H2O2-induced oxidation in water of the Si–Ge linkage in a SiH(OH)2–GeH3 cluster representing SiGe, 3 further explicit waters, etchant at 1 mol/L, an alternative to the lowest path found, multistep oxidation by ωB97M-V/SMD//B3LYP-D4 (remark: this method missed its lab check; ωB97M-V's barriers for Ge and SiGe are far above those from measured etch rates) -> Gibbs energy barrier at 25 °C (largest rise from the reactants or any minimum reached first) 100.9 kJ/mol
H2O2-mediated cleavage of the Hf–N bond in aqueous solution (O–O bond preserved, oxidised hafnium nitride surface modelled as a Hf(OH)3-NHHf(OH)3 cluster), 3 further explicit waters, etchant at 1 mol/L, a path on which the metal first binds the new group by r²SCAN-D4/SMD//B3LYP-D4 (remark: this method missed its lab check; includes the metal's uptake of water; the metal may hold too few waters; forms with a further bridge, which can be much lower, were left out) -> Gibbs energy of the first transition state relative to the separated reactants (Hf-O forms, 25 °C) -140.6 kJ/mol, Gibbs energy of the second intermediate relative to the separated reactants (with the bond whole and a new group other than water on the metal, 25 °C) -189.4 kJ/mol, Gibbs energy of the third intermediate relative to the separated reactants (with the bond whole and a new group other than water on the metal, 25 °C) -190.6 kJ/mol, Gibbs energy of the fourth transition state relative to the separated reactants (Hf-N breaks, 25 °C) -128.3 kJ/mol
surface reaction CHCHN(a) → HCN(a) + CH(a) on NiSi(010) terminated by both Ni and Si atoms (cell with b < a < c) by RPBE//rev-vdW-DF2 (remark: the barrier may be too low, as DFT didn't follow the whole path) -> activation barrier from the adsorbed reactant 1.27 eV
WO3 glass, reaction W-O + H2O → W-OH + H-O of one molecule with one W-O bond, at one 1.83 Å bond picked as typical, with the attacked W bonded to 6 O, and the leaving O to 2 W at an angle of 112° to the bond by PBE0-D3(BJ) on r²SCAN+rVV10 geometries (remark: the same calculation in r2SCAN+rVV10 missed its lab check on reaction energies; a learned potential made the glass; its cells are open ones, with large voids; the search is unsure in glasses with a metal; the attacked bond doesn't fully break) -> reaction energy (from the free gas and the empty glass, negative if favourable) 0.06 eV
O interstitial near the amorphous HfO2/amorphous InGaZn4O7 interface, 0.1 Å into the amorphous InGaZn4O7 from interface 2, bonded to 2 O at charge +2, bonded to 1 Ga + 1 Hf + 1 Zn at charge -2 by HSE06 hybrid DFT (remark: one site in one model) -> net spin moment (charge state +2) 0.00 μB, length of the O atom's shortest bond, to O (charge state +2) 1.414 Å, intrinsic atomic orbital (IAO) charge of the O atom (charge state +2) 0.00 e
(allyl)(cyclopentadienyl)palladium adsorbed on bare Cu(111), coverage 1.14 per nm², intact by r²SCAN+rVV10 (remark: partly dissociated, with a bond stretched by over 18%) -> largest change in C-C bond length on adsorption 0.062 Å, largest change in C-H bond length on adsorption 0.041 Å
Si3H8* → SiH3SiH2* + SiH3* on C54-TiSi2(111) (Si-terminated) with 1.7 C6H6/nm² preadsorbed, 1.82 nm² cell by rev-vdW-DF2 (remark: this method missed its lab check on clean surfaces' barriers; it binds differently on the clean surface; the clean surface's cell may differ in width) -> energy of the transition state less that on the clean surface, both relative to the gas 0.46 eV
diamond cubic Si (Fd-3m), Fe interstitial next to Ga at a substitutional site, in its lowest form at each charge by HSE06 hybrid DFT -> relaxation volume (charge 0) 7.9 Å³, slope of the formation energy with tensile biaxial strain in the (001) plane (charge 0) -61 meV/%, slope of the formation energy with tensile strain under uniaxial stress along [110] (charge 0, minimum over orientations) -34 meV/%, slope of the formation energy with tensile strain under uniaxial stress along [110] (charge 0, maximum over orientations) -22 meV/%
Ta2C (P-3m1), Zn on the C site, rich limits set by the pure elements or spontaneous vacancies, ignoring other compounds by RPBE on r²SCAN geometries (remark: not checked against measurements) -> solution energy (Ta-rich, Zn from bulk Zn) 4.14 eV, solution energy (C-rich, Zn from bulk Zn) 6.12 eV
RhSi (Pnma), W on Si's site by r2SCAN meta-GGA -> Bader charge of W 1.14 e, magnetic moment of W 0 μB, relaxation volume 7.8 Å³, shortest W-Rh distance 2.41 Å, shortest W-Si distance 2.71 Å
non-centrosymmetric orthorhombic Pca21 ZrO2 co-substituted with N on 1.56% of the anion positions and F on 1.56% of the anion positions, stress-free, Zr32O62NF cell, uniform polarization reversal with the polar and spacer layers swapping roles by DFT (PBEsol) (remark: not checked against measurements) -> switching barrier 54.0 meV per formula unit, energy of the reversed state relative to the start, with the dopants left in place 26.7 meV per formula unit, spontaneous polarization (half the charge switched along c) 53.3 μC/cm²
monoclinic ZrO2 (P21/c), Cl on O's site next to La on Zr's site, charge +1, spin 1/2, on the O site with 3 Zr at a mean 2.09 Å, about C1 symmetry, nucleus: Cl with 2 O at 2.35 to 2.68 Å, 3 Zr at 2.49 to 2.97 Å and 1 La at 2.84 Å, part of the defect, 2.35 Å from the atom with the most spin by HSE06 hybrid DFT (remark: this charge is never the stable one; the sign means little, as η is near 1) -> quadrupole coupling eQVzz/h of ³⁵Cl -20.4 MHz, field-gradient asymmetry η 0.94
Rh(CH3)(PF3)2 adsorbed on Rh(100) by rev-vdW-DF2 (remark: this method missed its lab check; a bond is so stretched that an adsorbate may be little more than its pieces) -> formation energy (against Rh(s), CH4(g), HF(g), PH3(g) and H2(g)) -5.11 eV
gas-phase dissociative electron attachment e⁻ + NbF5(NCMe) → NbF5⁻ + MeCN, NCMe: acetonitrile by PBE0-D3(BJ)//ωB97X-D3(BJ) (remark: not checked against measurements) -> thermochemical threshold energy at 0 K -0.98 eV
HfO2 (polar orthorhombic Pca2₁) doped with Sc on 6.25% of the cation sublattice and charge-balanced by vacancies on 1.56% of O sites, (001) film at +2% biaxial strain, one quasi-random Hf30Sc2O63 cell, uniform polarization reversal with oxygen crossing the cation planes, through Pbcm by DFT (PBEsol) (remark: the same calculation in r2SCAN+rVV10 missed its lab check; real films switch at far lower fields) -> intrinsic coercive field from the path's steepest slope (forward) 17.7 MV/cm, intrinsic coercive field from the path's steepest slope (backward) 17.5 MV/cm
wurtzite BeO, Ga on the Be site, charge -1, no free-carrier scattering, 1e20 defects/cm³ by r²SCAN + T-matrix and Boltzmann transport (remark: this method missed its lab check on dopants that give free carriers; the defect's scattering is probably a little low) -> mean phonon-defect scattering rate from the force-constant change alone (3 THz) 6.8 ns⁻¹, mean phonon-defect scattering rate from the force-constant change alone (4 THz) 53 ns⁻¹, mean phonon-defect scattering rate from the force-constant change alone (6 THz) 180 ns⁻¹, mean phonon-defect scattering rate from the force-constant change alone (8 THz) 180 ns⁻¹, mean phonon-defect scattering rate from the force-constant change alone (12 THz) 160 ns⁻¹, mean phonon-defect scattering rate from the force-constant change alone (16 THz) 220 ns⁻¹